We ran DD-PBE0 on HSE06 geometries on substitutional Y on the Ge site in α-quartz germanium dioxide (charge +1, spin 1, about C1 symmetry, nucleus: Ge with 4 O at 1.72 to 1.81 Å, 4.04 Å from the atom with the most spin) (remark: a lower, rearranged state exists; the ground state is unsure) and found that its nuclear quadrupole coupling constant C_Q of ⁷³Ge is -31.9 MHz and its site spin magnetisation (Voronoi-cell integration) is -0.008 electrons.